We ran r2SCAN+rVV10 on a (0001) slab of rhombohedral ScIn$_3$S$_6$ in R3, no. 146 and found that its surface energy is 0.41 J/m2. We ran DFT (r2SCAN) on a (31-42) slab of ternary skutterudite Ge$_3$Ir$_2$S$_3$ in R-3, no. 148 and found that its surface energy is 1.31 J/m2. We ran DFT (PBEsol) on a (210) slab of cubic V$_3$Si and found that its surface energy is 2.75 J/m2. We ran r2SCAN+rVV10 on the (010) surface of In4SnTe7 in Pmn21 and found that its surface energy is 0.34 J/m2. We ran DFT (r2SCAN) on a (01-15) slab of rhombohedral Sc$_3$MgAu$_4$ in R-3m, no. 166 and found that its surface energy is 1.27 J/m2. We ran DFT (r2SCAN) on a (11-21) slab of hexagonal HfPtAl in P-62m, no. 189 and found that its surface energy is 1.84 J/m2. When a (211) slab of cubic Pr$_{12}$MgNi$_6$ in Im-3, no. 204 (spin polarisation off) is calculated with DFT (r2SCAN), the surface energy is 0.96 J/m2. We ran DFT (r2SCAN) on a (100) slab of tetragonal Rh$_4$Zn$_3$Sb in I4/mmm, no. 139 and found that its surface energy is 1.55 J/m2. We ran r2SCAN+rVV10 on a (031) slab of orthorhombic NbBr$_2$Cl$_2$ in Immm, no. 71 and found that its surface energy is 0.14 J/m2. When the (112) surface of HfZr7 in Immm is calculated with DFT (r2SCAN), the surface energy is 1.82 J/m2. We ran DFT (r2SCAN) on a (011) slab of orthorhombic YTaN$_2$ in Pnma, no. 62 and found that its surface energy is 1.92 J/m2. When a (110) slab of monoclinic BaTi$_2$O$_5$ in C2, no. 5 is calculated with DFT (r2SCAN), the surface energy is 0.87 J/m2. When a (110) slab of orthorhombic PaVO$_5$ in Pbcm, no. 57 is calculated with r2SCAN+rVV10, the surface energy is 1.15 J/m2. When the (12-1) surface of AgCuIn2Te2Se2 in C2 is calculated with r2SCAN+rVV10, the surface energy is 0.48 J/m2. When a (111) slab of cubic NaBaB$_{12}$ in Fm-3m, no. 225 is calculated with DFT (r2SCAN), the surface energy is 1.82 J/m2. When a (211) slab of Cu3Au-type Zr$_3$In is calculated with r2SCAN+rVV10, the surface energy is 2.05 J/m2. We ran DFT (r2SCAN) on the (001) surface of K3Ta(O2)4 in I-42m and found that its surface energy is 0.37 J/m2. When the (20-1) surface of LiHf3Si3 in C2/m is calculated with DFT (r2SCAN), the surface energy is 1.41 J/m2. When a (001) slab of monoclinic Ba$_5$Te$_3$I$_3$ in C2/m, no. 12 is calculated with DFT (r2SCAN), the surface energy is 0.20 J/m2. When a (210) slab of orthorhombic BeGeN$_2$ in Pna2$_1$, no. 33 is calculated with r2SCAN+U (remark: may be polar), the surface energy is 2.33 J/m2. When a (211) slab of tetragonal Nb$_4$NiGe in P4/mcc, no. 124 (spin polarisation off) is calculated with DFT (r2SCAN), the surface energy is 2.35 J/m2. We ran r2SCAN+U on a (11-26) slab of trigonal Ni$_4$Nb$_2$O$_9$ in P-3c1, no. 165 and found that its surface energy is 1.26 J/m2. We ran DFT (r2SCAN) on a (110) slab of cubic MnAl$_3$ in Pm-3m, no. 221 and found that its surface energy is 1.19 J/m2. We ran DFT (r2SCAN) on a (102) slab of tetragonal BaCdBi$_2$ in I4/mmm, no. 139 and found that its surface energy is 0.46 J/m2.